AsBa2MgP (space group Cmc2_1); r2SCAN+rVV10; mean electron mass 0.46 electron masses
LaMgRhSn2 (space group P4/nmm); r²SCAN; interband ε2 (3 eV) 11; interband ε2 (5 eV) 6.9
Se8Ti5Tl (space group C2/m); r²SCAN (remark: One compound that might be among its lowest competing phases, TlTi12Se16 (structure by analogy, space group P-1, with 29 atoms in its primitive cell), went uncalculated, so the energy above the hull may be too low); energy above hull 0.0 meV/atom
BaSb2S4 (space group Cc); r2SCAN+rVV10; electrons per atom (filled shells, Ba 5p) 6.0; band centre from the valence band top (filled shells, Ba 5p) -12.35 eV; electrons per atom (filled shells, Sb 5s) 1.9; band centre from the valence band top (filled shells, Sb 5s) -7.98 eV; electrons per atom (filled shells, Sb 5p) 2.4; electrons per atom (filled shells, S 3p) 4.8
Br6HTcTl (space group P1); r2SCAN+rVV10; volume 30 Å³ per atom
S8SnTa3 (space group P6_3mc); HSE06; theoretical band gap 0.0 eV
La2PdAu3Sn2 (space group P3m1); r²SCAN; states at the Fermi level per eV per atom of its element (La 5d) 0.86; states at the Fermi level per eV per atom of its element (La 4f) 0.089; states at the Fermi level per eV per atom of its element (Pd 4d) 0.39; states at the Fermi level per eV per atom of its element (Au 5d) 0.12; states at the Fermi level per eV per atom of its element (Sn 5s) 0.040; states at the Fermi level per eV per atom of its element (Sn 5p) 0.87
Ge4SnSr2Zn3 (space group P-4m2); r²SCAN; nearest neighbours (Zn–Ge) 2.50 Å; nearest neighbours (Sn–Ge) 2.72 Å; nearest neighbours (Sr–Ge) 3.35 Å